Simulation summary

Formula & Space group & System & Theory & Result \\
\hline
orthorhombic HfTaTi2N4 (hafnium tantalum titanium nitride) & Cmmm, No. 65 & in the HfZrTi2N4 lattice & rSCAN & density of states N(E) averaged over approximately EF ± 0.2 eV 0.443 states/eV per atom \\
orthorhombic MoNi3 intermetallic & Pmmm, No. 47 & in the MoPt3 lattice & DFT-PBEsol & density of states N(E) averaged over approximately EF ± 0.2 eV 1.471 states/eV per atom; ⟨vF⟩ 2.348 10⁵ m/s; ħω_p (directional average) 4.420 eV; directionally averaged resistivity–mean free path product 8.103 10⁻¹⁶ Ω m² \\